DFT results

Calculations on an O atom (neighbours Ga at 1.87 Å (which has 4 O), In at 2.17 Å (5 O), In at 2.17 Å (5 O); 2.91 Å from the defect) at an O vacancy (charge +2; the missing O was bonded to 1 In, 1 Ga and 2 Zn; nearest metals Zn at 2.3 Å, In at 2.7 Å, Zn at 2.7 Å, Ga at 2.9 Å and Ga at 3.3 Å) in amorphous mixed oxide of indium, gallium and zinc in the atomic proportions 3:1:2 (broadened by 1 eV, energy scale aligned to the experimental peak of ZnO) with r2SCAN with half a core hole (remark: such values missed their lab check; a learned potential made the glass) yield an O K-edge absorption onset at a cross section of 0.25 Mb of 531.44 eV, a center of gravity of the O K-edge absorption from 528 to 548 eV of 538.45 eV, an O K-edge XAS peak position (1st of 2 peaks) of 534.4 eV and a hν at the 2nd of 2 O K-edge absorption maxima of 537.9 eV.